With r²SCAN, we obtain for F at the Σ5 (310)[001] symmetric tilt grain boundary in fcc Ir (one solute atom per 0.94 nm²) (remark: this method missed its lab check) a solute segregation energy to the lowest-energy site from a substitutional site in bulk Ir (negative if bound) of -1.74 eV.